Simulation summary

[r2SCAN+rVV10] regular aluminum-oxygen bond near the interface of amorphous Al2O3 on amorphous InGa3Zn2O8, 1.9 Å into the amorphous Al2O3 from interface 1, total charge 0, reaction: Al-O + H2 → Al-H + H-O (remark: one path at one site in one model; the bonds that change differ from those named; the end is hardly a minimum; not checked against measurements): activation energy of the reverse reaction = 0.02 eV, reaction energy, ΔE = 0.85 eV
[r²SCAN] the Σ3 (110) twist grain boundary in fluorite CoSi2 (remark: not checked against measurements): grain boundary formation energy = 0.712 J m⁻², excess volume per unit area = 0.10 Å
[transition-state theory on HSE06-D3(BJ)//r2SCAN+rVV10] Cu2O(100) with 5.6 bridging OH per nm² (a model of copper's native oxide), reaction C6H11O* + H2O → C6H12O + OH* at a full inhibitor layer of 3-hexyne (bound by hexyne + H* → C6H11*; 2.8 per nm²), 1.43 nm² cell, gas at 10 Pa (remark: r2SCAN+rVV10 missed its lab check on layers' densities and losses; the adsorbed and transition states count from slightly different forms of the surface; the reference surface relaxed to a lower form): log10(r_net / s⁻¹) per site at 150 °C, competing reactions neglected = -5.1, log10(r_net / s⁻¹) per site at 250 °C, competing reactions neglected = -4.0, log10(r_net / s⁻¹) per site at 350 °C, competing reactions neglected = -3.3, log10(r_net / s⁻¹) per site at 450 °C, competing reactions neglected = -2.7
[HSE06] alpha-quartz SiO2 in P3221, N on O's site next to a vacancy of O, in the lowest form on its migration path (remark: a rival form or path lies close; not checked against measurements): relaxation volume in charge state -1 with the Fermi level at the valence band maximum = -2.5 Å3, relaxation volume in charge state -1 with the Fermi level at the conduction band minimum = -19.3 Å3